First-principles data

crystal	case	functional	remark	Bader charge on O in the ground state [e]	O Bader charge (core-hole state, incl. hole charge) [e]	gain in QTAIM electron population of the adsorbate due to the core hole (exaggerates the charge transfer)
amorphous SiO2 with 4.1 OH per nm²	O atom (in C2H7OSi; bonded to H and Si; accepting an H bond from O) of the adsorbed product of the step O-SiMe2(NMe2)* + H2O → O-SiMe2(OH)* + HNMe2 (earlier: SiMe2(NMe2)2 binds at O-H and loses NMe2 as HNMe2), coverage 0.69 per nm²	r²SCAN on r²SCAN+rVV10 geometries	one small patch, and a learned potential made the glass; the surface is metastable, as it has a lower form; the product may have lower forms	-1.47	-0.85	0.12